DFT results

Q: What does HSEsol give for LaNaSe2 in R-3m, #166?
A: The theoretical smallest direct gap is 3.37 eV, the ρ_calc is 4.78 g/cm^3 and the formation energy ΔE_cp relative to the most competing phases is -35 meV/atom.

Q: What does r²SCAN+U fit to orders, mean field give for F4LiMo in I4_1md, #109 (transition: Néel)?
A: The T_N^MF (total-energy mapping) is 4 K.

Q: What does r²SCAN+rVV10 give for Bi2OSr4 in I4/mmm, #139?
A: The ΔH_f is -1.7 eV/atom.

Task: estimate the r2SCAN result for tribarium diantimonide in P-3m1, #164.
Answer: total magnetic moment per atom 0.0 μ_B/atom

Q: What does r2SCAN give for GaPd2U in Pnma, #62?
A: The ΔH_f is -0.6 eV/atom.

Q: What does r2SCAN give for BaKO6Sb2 in Fm-3m, #225?
A: The ρ_calc is 6.17 g/cm^3, the formation energy ΔE_cp relative to the most competing phases is 59 meV/atom, the atomisation energy per atom is 4.47 eV/atom and the density of states at the Fermi level is 0.07 per eV per atom.

Q: What does PBEsol give for Pb2PdTl5 in I4/m, #87?
A: The ρ_calc is 11.83 g/cm^3 and the density of states at the Fermi level is 0.48 per eV per atom.

Q: What does r²SCAN+U give for lithium manganese oxide in Imma, #74?
A: The ρ_calc is 4.26 g/cm^3.
Experimentally, LiMn2O4 (spinel, Fd-3m) has a density of 4.2 g/cm³ (theoretical (X-ray) density).

Q: What does PBE give for B2I4Mg5O6 in P2, #3?
A: The theoretical band gap is 3.2 eV.

Q: What does r2SCAN give for CrIr2O9Sr3 in P4/mmm, #123?
A: The theoretical band gap is 0.0 eV.

Task: estimate the r2SCAN result for CCaMn in P4_2/nnm, #134.
Answer: ΔH_f 0.0 eV/atom

Q: What does PBE+U give for LiFeO2 in I-42d?
A: The ρ_calc is 3.47 g/cm^3.
Experiment gives LiFeO2 (cubic, Fm-3m) a density of 4.368 g/cm³ (single crystal).

Q: What does r²SCAN+rVV10 give for Fe2Ga2S5 in P6_3/mmc, #194?
A: The total magnetic moment per atom is 0.0 μ_B/atom.

Q: What does r²SCAN+D4 give for Br3O9P5 in R3m, #160?
A: The formation energy ΔE_cp relative to the most competing phases is 60 meV/atom.

Task: estimate the PBE result for Fe2MnP2 in I4/mmm, #139.
Answer: total magnetic moment per atom 0.7 μ_B/atom

Q: What does a test of r²SCAN's magnetic order (no splitting calculated) give for BaMnPr2S5 in I4/mcm, #140?
A: The average altermagnetic splitting ⟨ΔE⟩ from HSE06 is 0.000 eV.

Q: What does r²SCAN+rVV10 give for cesium hexabromoniobate(V) in C2/c, #15?
A: The G is 9 GPa and the elastic modulus is 22 GPa.

Task: estimate the DD-r²SCANH with spin-orbit coupling result for mercuric chloride in Pnma, #62.
Answer: theoretical band gap 5.3 eV
Experimentally, HgCl2 (Pnma) has a band gap of 4.4 eV.

Q: What does r²SCAN+U give for F4LiTl in I4_1/a, #88?
A: The ρ_calc is 6.76 g/cm^3 and the formation energy ΔE_cp relative to the most competing phases is -35 meV/atom.

Q: What does PBE give for C2MoTa in P6_3/mmc, #194?
A: The volume is 11 A^3/atom.

Q: What does r²SCAN+rVV10 give for α-scandium oxyhydroxide?
A: The ρ_calc is 3.31 g/cm^3, the formation energy ΔE_cp relative to the most competing phases is -8 meV/atom and the atomisation energy per atom is 5.93 eV/atom.
Experiment gives ScO(OH) (orthorhombic, Cmcm) a density of 3020 kg/m³, or 3.02 g/cm³.

Q: What does r2SCAN give for Au2Nb2Re in I4/mmm, #139?
A: The ρ_calc is 15.07 g/cm^3, the atomisation energy per atom is 5.61 eV/atom and the density of states at the Fermi level is 0.39 per eV per atom.

Q: What does r2SCAN give for La2TiS5 in Pba2?
A: The total magnetic moment per atom is 0.0 μ_B/atom.

Q: What does r2SCAN give for K4MgP2 in R-3m, #166?
A: The volume is 36 A^3/atom.